DFT results

Q: What does DFT-r2SCAN give for Y2HfZn6 (space group #191)?
A: The bulk modulus B0 is 87 GPa.

Q: What does DFT-r2SCAN give for GdMoO4Cl (space group #12)?
A: The bulk modulus B0 is 75 GPa.